Computed values

compound; space group; functional; remark; ΔE_mix vs. Pm-3m ScAu and Pm-3m ScCu [meV/atom]
Sc2CuAu; P4/mmm; rSCAN; doubtful: it includes the strain energy of another functional's geometry; 0.148